First-principles data

* ZrCaTeO₆ in P312: r2SCAN a-axis lattice constant 5.375 angstrom, c 4.938 angstrom, density ρ 4.770 g/cm^3, mean nearest-neighbour distance 2.004 angstrom
* PbGaPt₂Mg₄ in P6̄m2: MACE-MPA-0 (machine-learned potential) ΔE_f -0.49 eV/atom
* C₁₈H₁₄N₂S₄ in P2₁/c: r2SCAN+D3(BJ) m_e* 2.97 m_e
* orthorhombic BeSiN₂ in Pna2₁, (001) in-plane biaxial strain of +0.75%: HSEsol calculated energy gap 6.39 eV